Calculated properties

| crystal | symmetry | method | width of hyperbolic range [eV] | mean interband ε2 from 800 to 2500 nm |
|---|---|---|---|---|
| tetragonal Nb7Ru | I4/mmm | r²SCAN | 0.00 | 55 |